Calculated properties

When La$_{3}$Ni$_{2}$Si$_{2}$N$_{3}$ (space group I4/mmm, no. 139) is calculated with DFT-PBEsol, the shear modulus of elasticity is 71 GPa and the Young's modulus is 183 GPa.
When Fe$_{6}$CoIn (space group P4/mmm, no. 123) is calculated with DFT-r2SCAN, the formation enthalpy is 0.03 eV/atom.